[r²SCAN] intermetallic Co₂PdPt₂ (Cmmm, no. 65): shear modulus G = 89 GPa, Young modulus = 235 GPa
[r²SCAN] Sc₂CuSr₂BaLiO₅Te₂ (I-4m2, no. 119): shear modulus G = 52 GPa, Young modulus = 128 GPa
[r²SCAN] Sc3AsS3 (P41): shear modulus G = 47 GPa, Young modulus = 113 GPa
[r²SCAN] WTeO₆ (R-3, no. 148): shear modulus G = 109 GPa, Young modulus = 226 GPa
[r²SCAN] Ni9Si (Cmmm): shear modulus G = 101 GPa, Young modulus = 263 GPa
[r²SCAN] CuTiTaO5 (Pnma): shear modulus G = 25 GPa, Young modulus = 70 GPa
[r²SCAN] K₄Be₃O₅ (potassium beryllium oxide) (C2/c, no. 15): shear modulus G = 28 GPa, Young modulus = 70 GPa
[r²SCAN] SrTaN₂ (strontium tantalum nitride) (R-3m, no. 166): shear modulus G = 139 GPa, Young modulus = 337 GPa
[r²SCAN] Cu₂Zr₂GeSi (P2₁/m, no. 11): shear modulus G = 85 GPa, Young modulus = 215 GPa
[r²SCAN] Al₉Lu₂Gd₄SiO₂₃N (C2, no. 5): shear modulus G = 112 GPa, Young modulus = 279 GPa
[r2SCAN+rVV10] MgPb₂CaTe₂O₁₂ (I4₁md, no. 109): shear modulus G = 58 GPa, Young modulus = 153 GPa
[r2SCAN+rVV10] La3Sb2N (Pnma): shear modulus G = 32 GPa, Young modulus = 80 GPa
[r²SCAN] intermetallic Mn₂Ni₃Ga (P6₃/mmc, no. 194): shear modulus G = 74 GPa, Young modulus = 191 GPa
[r2SCAN+U] TlNi₂GeO₇As (R-3, no. 148): shear modulus G = 24 GPa, Young modulus = 65 GPa
[r²SCAN] BiTh₂O₂ (bismuth thorium oxide) (I4/mmm, no. 139): shear modulus G = 56 GPa, Young modulus = 145 GPa
[r2SCAN+rVV10] CsSi3P2 (C2/m): shear modulus G = 34 GPa, Young modulus = 83 GPa
[r²SCAN] Ba₂Ag₂O₅ (barium silver oxide) (Pbam, no. 55): shear modulus G = 46 GPa, Young modulus = 119 GPa
[r²SCAN] Hf2C (R-3m): shear modulus G = 57 GPa, Young modulus = 150 GPa
[r²SCAN] Ac₇NdO₈Te₄ (P2₁/m, no. 11): shear modulus G = 34 GPa, Young modulus = 86 GPa
[r²SCAN] TiVMoN3 (P21/m): shear modulus G = 215 GPa, Young modulus = 532 GPa
[r²SCAN] SrRuO₄ (strontium ruthenium oxide) (P-6, no. 174): shear modulus G = 29 GPa, Young modulus = 66 GPa
[r2SCAN+U+rVV10] Mn₁₃V₂O₃₀ (manganese vanadium oxide) (R-3, no. 148): shear modulus G = 34 GPa, Young modulus = 86 GPa
[r²SCAN] MgNiPdIn (F-43m): shear modulus G = 35 GPa, Young modulus = 95 GPa
[r2SCAN+rVV10] PdSnS (palladium tin sulfide) (Pca2₁, no. 29): shear modulus G = 52 GPa, Young modulus = 135 GPa
[r²SCAN] V2In2N (R-3m): shear modulus G = 47 GPa, Young modulus = 124 GPa
[r2SCAN+rVV10] LiLa4Te5 (I4): shear modulus G = 25 GPa, Young modulus = 65 GPa
[r²SCAN] BiMo₂O₆ (bismuth molybdenum oxide) (C2/c, no. 15): shear modulus G = 79 GPa, Young modulus = 198 GPa
[r²SCAN] intermetallic BaLaCu₄ (P6/mmm, no. 191): shear modulus G = 16 GPa, Young modulus = 44 GPa
[r2SCAN+rVV10] Al₄BiSb₃ (aluminum bismuth antimonide) (P-43m, no. 215): shear modulus G = 31 GPa, Young modulus = 77 GPa
[r²SCAN] LaCu₃Ti₄O₁₂ (lanthanum copper titanium oxide) (Im-3, no. 204): shear modulus G = 114 GPa, Young modulus = 292 GPa
[r²SCAN] Ti5CuAl4 (P4/m): shear modulus G = 69 GPa, Young modulus = 173 GPa
[r²SCAN] LiHf₂N₃ (lithium hafnium nitride) (Immm, no. 71): shear modulus G = 140 GPa, Young modulus = 340 GPa